Calculated properties

compound & space group & theory & polycrystalline transverse sound velocity [km s⁻¹] & Debye temperature from elastic wave velocities [K] \\
\hline
Cu$_{2}$InBSe$_{4}$ & Ama2, no. 40 & PET-OMat-S (machine-learned potential) & 2.123 & 256.1 \\